CuMgInTe₃ (copper magnesium indium telluride) [Cm, No. 8]
functional: r2SCAN and r2SCAN+rVV10
remark: signs depend on the cell's orientation
53 component of the linear electro-optic tensor r: 3.81 pm/V
33 component of the linear electro-optic tensor r: 1.45 pm/V
13 component of the linear electro-optic tensor r: -0.83 pm/V
51 component of the linear electro-optic tensor r: -0.58 pm/V

scheelite-type UGeO₄
functional: r2SCAN+U
U-projected mean phonon frequency: 125 cm^-1
Ge-projected mean phonon frequency: 291 cm^-1
O-projected mean phonon frequency: 440 cm^-1

koechlinite (Bi₂MoO₆), 4f core orbital of bismuth, reference: bismuth, in space group 166
functional: r²SCAN
core-electron binding energy (CEBE) measured from the VB top: 157.04 eV
binding energy shift ΔEB: 0.04 eV
initial-state core-level shift: -1.19 eV
screening contribution to the core-level shift: 1.23 eV

Y₃InC (yttrium indium carbide) [Pm3̄m, No. 221]
functional: r²SCAN
rms vibrational amplitude of yttrium along a single axis at T = 298 K: 0.084 Å
rms vibrational amplitude of indium along a single axis at T = 298 K: 0.090 Å
rms vibrational amplitude of carbon along a single axis at T = 298 K: 0.074 Å

Cs2NaScP2 [Ibam]
functional: r2SCAN+rVV10
remark: without LO-TO splitting
ω_max(Γ): 340 cm^-1

Ag-Al compound Ag₂Al₅ [R3̄m, No. 166]
functional: r²SCAN
ħω_p,a: 8.2 eV
ħω_p,c: 7.6 eV

CuGa₃As₂Se₂ [P4̄m2, No. 115]
functional: r²SCAN
rms displacement of Se along c at 298 K: 0.090 Å
root-mean-square displacement of selenium perpendicular to the c axis at 298 K: 0.092 Å

half-Heusler HfCoBi
functional: r²SCAN
powder d_eff: 115 pm/V
max. d_SHG (all polarizations parallel): 157 pm/V
real part of the refractive index: 4.267
Miller coefficient: 0.023 pm/V

Bi2Mo3O12 [P21/c], electrons
functional: r2SCAN + SOC
thermoelectric power (TEP) at 600 K with doping of 1e+18 per cubic centimetre: -714 μV K⁻¹
thermoelectric power (TEP) at 600 K with doping of 1e+19 per cubic centimetre: -516 μV K⁻¹
thermoelectric power (TEP) at 600 K with doping of 1e+20 per cubic centimetre: -319 μV K⁻¹
thermoelectric power (TEP) at 600 K with doping of 1e+21 per cubic centimetre: -132 μV K⁻¹

potassium fluorohafnate (K₂HfF₆) [C2/c, No. 15]
functional: r²SCAN
remark: without LO-TO splitting
ω_max(Γ): 549 cm^-1

sodium ozonide (NaO₃) [Imm2, No. 44]
functional: r2SCAN and HSE06
ε_inf: 2.32
ionic part of the relative permittivity: 2.13
real part of the refractive index: 1.52
Δn: 0.416
reflectance in the transparent region below the gap: 0.043
αel: 3.77 Å³ per formula unit

CoSbAsO6 [P-31c], at 300 K
functional: r2SCAN+U
lattice component of thermal conductivity (κl): 12 W m⁻¹ K⁻¹
monoisotopic lattice thermal conductivity: 12 W m⁻¹ K⁻¹
lattice thermal conductivity including grain-boundary scattering (100 nm grains): 7.2 W m⁻¹ K⁻¹
phononic thermal diffusivity: 4.3 mm²/s
ρc_v: 2.73 MJ/(m³ K)
mode-heat-capacity-weighted average anharmonic linewidth as a percentage of frequency: 1.1

BaBi2B4O10 [P21/c]
functional: r²SCAN
frequency of the most intense IR-active phonon: 883 cm^-1
intensity of the strongest IR band: 1289 km/mol
total infrared intensity: 16520 km/mol
highest LO frequency of the IR-active modes: 1392 cm^-1

CaZrGeO₅ [P1̄, No. 2], at T = 600 K
functional: r²SCAN
intragrain lattice thermal conductivity along a for a grain size of 100 nm: 1.6 W m⁻¹ K⁻¹
b-axis lattice thermal conductivity of a single 100 nm grain: 1.8 W m⁻¹ K⁻¹
κL ∥ c (within one 100 nm grain): 1.8 W m⁻¹ K⁻¹

Ag₂HgSiSe₂S₂ [Fmm2, No. 42]
functional: r²SCAN
phonon cut-off frequency ν_max: 511 cm^-1
highest zone-center longitudinal optical phonon frequency: 511 cm^-1
phonon band center: 168 cm^-1
Debye temperature from the mean phonon frequency: 323 K
largest phonon DOS gap: 70 cm^-1
zero-point vibrational energy: 31.3 meV per atom

TiSi2-type RuAl₂, free holes
functional: HSE06 + SOC
peak τ-scaled power factor σS²/τ at 300 K: 2.4 ×10¹⁰ W/(m K² s)
peak τ-scaled power factor σS²/τ at 600 K: 6.4 ×10¹⁰ W/(m K² s)
peak τ-scaled power factor σS²/τ at 900 K: 14 ×10¹⁰ W/(m K² s)

ordered Sr₀.₅Ca₀.₅P [P6̄2m, No. 189], at T = 300 K
functional: r2SCAN+rVV10
median mean free path Λ of thermal energy carriers: 40 nm
median group velocity of heat-carrying phonons: 3.0 km s⁻¹
median lifetime of heat-carrying phonons: 12 ps

GaRhO3 [R-3], at 600 K
functional: r²SCAN
intragrain lattice thermal conductivity along a for a grain size of 100 nm: 6.0 W m⁻¹ K⁻¹
b-axis lattice thermal conductivity of a single 100 nm grain: 6.0 W m⁻¹ K⁻¹
κL ∥ c (within one 100 nm grain): 5.2 W m⁻¹ K⁻¹

LaZnF₅ (lanthanum zinc fluoride) [C2/c, No. 15]
functional: r²SCAN
phonon cut-off frequency ν_max: 581 cm^-1
highest zone-center longitudinal optical phonon frequency: 581 cm^-1
phonon band center: 223 cm^-1
Debye temperature from the mean phonon frequency: 428 K
largest phonon DOS gap: 9 cm^-1
zero-point vibrational energy: 41.5 meV per atom

potassium tetrafluoropalladate(II) (K₂PdF₄) [C2/m, No. 12], conduction-band electrons
functional: HSE06 + SOC
remark: The electrons are so heavy that they may hop rather than move in bands, which the calculation assumes
peak τ-scaled power factor σS²/τ at 300 K: 15 ×10¹⁰ W/(m K² s)
peak τ-scaled power factor σS²/τ at 600 K: 16 ×10¹⁰ W/(m K² s)
peak τ-scaled power factor σS²/τ at 900 K: 14 ×10¹⁰ W/(m K² s)

SrLa₂Ta₂N₆ (strontium lanthanum tantalum nitride) [I4/mmm, No. 139]
functional: r²SCAN
phonon contribution to the Helmholtz free energy (T = 50 K): 57 meV per atom
phonon contribution to the Helmholtz free energy (T = 100 K): 55 meV per atom
phonon contribution to the Helmholtz free energy (T = 200 K): 42 meV per atom
phonon contribution to the Helmholtz free energy (T = 298 K): 21 meV per atom
phonon contribution to the Helmholtz free energy (T = 600 K): -82 meV per atom
phonon contribution to the Helmholtz free energy (T = 1000 K): -275 meV per atom

ZnAl2Se3S [P1]
functional: r²SCAN
remark: signs depend on the cell's orientation
piezoelectric matrix element d31 (strain-charge form): 0.1 pC/N
piezoelectric matrix element d32 (strain-charge form): -0.2 pC/N
piezoelectric matrix element d33 (strain-charge form): 0.0 pC/N
piezoelectric matrix element d34 (strain-charge form): 0.4 pC/N
piezoelectric matrix element d35 (strain-charge form): -0.2 pC/N
piezoelectric matrix element d36 (strain-charge form): -2.9 pC/N

Cu₂Al₂SeS₃ [C2, No. 5], conduction-band electrons
functional: HSE06 + SOC
thermoelectric power (TEP) at 900 K with doping of 1e+18 per cubic centimetre: -540 μV K⁻¹
thermoelectric power (TEP) at 900 K with doping of 1e+19 per cubic centimetre: -348 μV K⁻¹
thermoelectric power (TEP) at 900 K with doping of 1e+20 per cubic centimetre: -190 μV K⁻¹

Li-Al compound Li₃Al₂ [R3̄m, No. 166]
functional: r²SCAN
ωp: 5.3 eV
rms Fermi velocity: 0.98 ×10⁶ m/s
ω_log: 25 meV
Allen–Dynes root-mean-square phonon frequency ω2: 31 meV
product λ⟨ω²⟩ of electron-phonon coupling strength and mean-square phonon energy: 260 meV²
phonon energy ħω where cumulative λ(ω) reaches λ/2: 25 meV

ScF3 [P6/mmm]
functional: r²SCAN
Fröhlich coupling constant α for electrons: 9.01
αh: 12.3
mean polar LO phonon energy: 65 meV

NbCoSi (niobium cobalt silicide) [Pnma, No. 62]
functional: r2SCAN + SOC
remark: The undoped crystal's own electrons and holes change the coefficient by 10 μV/K or more up to 10²¹ per cm³ at 300 K, up to 10²¹ at 600 K and up to 10²¹ at 900 K, and the second set's often at heavier doping and lower temperature too. Those values, of which some even have their sign reversed, hang on the overlap, and on giving electrons and holes the same relaxation time
intrinsic Seebeck coefficient at 300 K with DOS scattering: -13 μV K⁻¹
intrinsic Seebeck coefficient at 600 K with DOS scattering: -24 μV K⁻¹
intrinsic Seebeck coefficient at 900 K with DOS scattering: -20 μV K⁻¹

Cd2TeS [P-4m2]
functional: r2SCAN+rVV10
calculated smallest direct gap: 0.91 eV
calculated Eg (with SOC): 0.71 eV

MgCdTe2 [P-4m2]
functional: HSE
ε_inf: 5.90
real part of the refractive index: 2.43
Δn: 0.012
reflectance in the transparent region below the gap: 0.174
αel: 20.1 Å³ per formula unit

AgAlGeTe₄ [I4̄, No. 82], at T = 600 K
functional: r2SCAN+rVV10
lattice component of thermal conductivity (κl): 1.2 W m⁻¹ K⁻¹
monoisotopic lattice thermal conductivity: 1.2 W m⁻¹ K⁻¹
lattice thermal conductivity including grain-boundary scattering (100 nm grains): 0.85 W m⁻¹ K⁻¹
phononic thermal diffusivity: 0.88 mm²/s
ρc_v: 1.32 MJ/(m³ K)
mode-heat-capacity-weighted average anharmonic linewidth as a percentage of frequency: 3.8

NiCoCr₄S₈ (nickel cobalt chromium sulfide) [F4̄3m, No. 216]
functional: r²SCAN
remark: may be too low, without LO-TO splitting
phonon cut-off frequency ν_max: 390 cm^-1

Ba₂MnS₃ (barium manganese sulfide) [Pnma, No. 62], at T = 600 K
functional: r2SCAN+rVV10
intragrain lattice thermal conductivity along a for a grain size of 100 nm: 0.90 W m⁻¹ K⁻¹
b-axis lattice thermal conductivity of a single 100 nm grain: 1.4 W m⁻¹ K⁻¹
κL ∥ c (within one 100 nm grain): 0.76 W m⁻¹ K⁻¹

pyrochlore Sc2Si2O7 [Fd-3m]
functional: r²SCAN
E_form: -3.37 eV/atom